Simulation summary

Crystal, Symmetry, Case, Method, Remark, net magnetic moment μ [Bohr magnetons per atom], observed
plutonium monotelluride, "Pm-3m, no. 221", -, vdW-DF-cx+SOC, -, 2.77, -
Ca2MnSbO6, "C2/m, no. 12", -, DFT (r2SCAN), not the ground state, 0.40, -
MoCo2Ni, "I-4m2, no. 119", -, r2SCAN-L, -, 0.51, -
CuIn4GaO8, F-43m, -, BEEF-vdW, -, 0.02, -
TiCrPd4, C2/m, -, DFT (LDA), not the ground state, 0.40, -
vanadium ditelluride, "P6_3mc, no. 186", under biaxial strain of +1.5% in the (0001) plane, r2SCAN+rVV10, doubtful, 0.44, -
NbCo4Ga3, I4/mmm, -, mBEEF, -, 0.34, -
Pt2NiAgCo8, "P2/m, no. 10", uniaxial [010] strain of -1%, HISS, -, 1.49, -
MgTaCo6, "P4/mmm, no. 123", -, hybrid DFT (HSE06), -, 0.93, -
TiVCr2N4, "Pmm2, no. 25", -, hybrid DFT (HSE06), doubtful, 0.38, -
MnPd2Ga, "Fm-3m, no. 225", -, AM05, -, 1.04, -
MnPdTe, "R3m, no. 160", -, DFT (PBEsol), -, 0.00, -
Fe3Ir, "P4/mmm, no. 123", -, BEEF-vdW, -, 2.28, -
Ni2VPO7, "Cm, no. 8", ++− spin pattern, hybrid DFT (HSE06), -, 0.12, -
Heusler NbCo2Al, -, -1.5% axial strain along [001] at fixed cross-section, vdW-DF-cx, -, 0.50, unstrained NbCo2Al (Fm-3m): saturation moment per atom 0.338 μB (at 4.2 or 5 K)
UAg2Si2, I4/mmm, -, TASK, -, 0.58, -